Calculated properties

Si₃O₆I (space group C2/m) / DFT (r2SCAN) / volume per atom 19.9 Å³ per atom
MgGa₂GeN₄ (space group I-42m) / Boltzmann equation in r2SCAN / fractional contribution of intermode tunnelling to κph at T = 300 K from the phonon Boltzmann equation in r2SCAN 0.13 % / ratio of maximum to minimum directional lattice thermal conductivity at 300 K from the Boltzmann transport equation with the r2SCAN functional 1.01 / smallest principal value of the lattice thermal conductivity tensor at 300 K calculated with the r²SCAN functional 91.1 W/mK / mean relative spectral width of the phonon modes at 300 K from Boltzmann transport theory at the r²SCAN level 0.41 % / r2SCAN BTE lattice thermal conductivity at 300 K, averaged over x, y and z 91.29 W/mK
hexagonal TaSi₂, (20-21) surface plane / r2SCAN+rVV10 / vacuum work function 4.49 eV [observed: TaSi2 (P6222): work function = 4.71 eV (298 K)]
Y₂ReO₅ (space group I4/m) / DFT (r2SCAN) / bulk elastic modulus 165 GPa
SrPb2Ge2O7 (space group R-3c), temperature: 300 / Boltzmann equation in r2SCAN / average frequency-normalised phonon broadening at 300 K at the r2SCAN level 12.2 %
Nd₁₄Cu₂P₆S₇ (space group R-3m) / DFT (r2SCAN) / volume per atom 24.3 Å³ per atom
Ag₃Ru₄Te₈SeCl (space group Pm) / DFT (r2SCAN) / formation energy per atom -0.30 eV atom⁻¹
BeB₇As₇Te (space group Pmm2), temperature: 300 / Boltzmann equation in r2SCAN / directionally averaged lattice contribution to the thermal conductivity at 300 K (DFT, r2SCAN) 203.5 W/mK / worst-direction phonon thermal conductivity kph at 300 K (Boltzmann transport, r2SCAN) 53.47 W/mK / ratio of maximum to minimum directional lattice thermal conductivity at 300 K from the Boltzmann transport equation with the r2SCAN functional 5.33 / mean relative spectral width of the phonon modes at 300 K from Boltzmann transport theory at the r²SCAN level 0.08 % / fractional contribution of intermode tunnelling to κph at T = 300 K from the phonon Boltzmann equation in r2SCAN 0.04 %
GaVO₄ (space group P-1), (-111) surface plane / G0W0@r2SCAN, with the vacuum from r2SCAN / G0W0 ionization potential 8.63 eV / electron affinity χ at the G_0W_0 level 5.27 eV
Te8S (space group C2) / hybrid DFT (HSE06) / calculated band gap 1.30 eV
ζ-Ta₄C₃ (space group R-3m) / DFT (r2SCAN) / formation energy per atom -0.71 eV atom⁻¹
MgTiF₆ (space group R-3) / DD-r2SCANH / DD-r2SCANH minimum direct gap minus fundamental gap 0.00 eV
Sb4BO6(BO3) (space group P21) / HSEsol / magnetic moment per atom 0.00 Bohr magnetons per atom
MgNiSc₃N₄ (space group Cmcm) / DFT (r2SCAN) / maximum local magnetic moment 0.71 μB / saturation magnetization 0.11 T / magnitude of the spin polarisation P at the Fermi energy 96 % / energy by which FM order is favored over the best competing order 4 meV per magnetic atom
CdSbAs (space group I2₁2₁2₁), temperature: 600, bands: hse06, doping: 19 / Boltzmann transport at a constant relaxation time (r2SCAN's bands fitted to HSE06's, with spin-orbit coupling) / thermoelectric power from the band structure alone for 10¹⁹ holes/cm³ at 600 K 265 uV/K / conductivity effective mass m*c for 10¹⁹ cm⁻³ p-type doping at 600 K 0.32 m_0 / Fermi surface complexity factor at a hole concentration of 10¹⁹ cm⁻³ and 600 K 1.3 / p-type power factor maximised over carrier concentration at 600 K for a 10 fs scattering time 30.6 μW/(cm K²) / maximum p-type power factor along the best axis at 600 K (τ = 10 fs) 37.2 μW/(cm K²) / peak σS² along the most favourable axis relative to σS² along the least favourable axis at equal p-type doping (600 K) 1.4
RbCuCdTe₂ (space group Pnma) / HSE06+D3 / formation energy per atom -0.64 eV atom⁻¹
Ba2Hf2Ge3O12 (space group P21) / DFT (r2SCAN) / magnetic moment per atom 0.00 Bohr magnetons per atom
BaZn₂P₂ (space group P-3m1) / hybrid DFT (HSE06) / formation energy per atom -0.78 eV atom⁻¹
Ba2LuTaS6 (space group P21/c) / hybrid DFT (HSE06) / calculated band gap 1.83 eV
ScGaTi₂NbSbO₁₂ (space group Cm) / r2SCAN with the gap of HSE06, with independent particles / film k at 193 nm 1.23 / real part of the film's complex refractive index at 193 nm 2.21
NbB12 (space group Fm-3m) / DFT (r2SCAN) / magnetic moment per atom 0.00 Bohr magnetons per atom
AcZnAsO (space group Cmcm) / hybrid DFT (HSE06) / calculated band gap 0.11 eV
CdGe₂I₆ (space group R-3) / r2SCAN+rVV10 / formation energy per atom -0.44 eV atom⁻¹
Ba₂Pb₂Ti₃O₁₀ (space group Fmm2) / DFT (r2SCAN) / theoretical density 7.07 g/cm^3 / ΔE vs. competing phases 33 meV atom⁻¹ / cohesive energy 5.94 eV atom⁻¹